Compound, Symmetry, Functional, Magnetic moment per atom [μB per atom]
BaF7NaTh, P21/m, r²SCAN, 0.00